Calculated properties

| crystal | space group | functional | net magnetic moment [μB per atom] |
|---|---|---|---|
| Pb6HBr13 | C2/m, monoclinic | r2SCAN+rVV10 | 0.00 |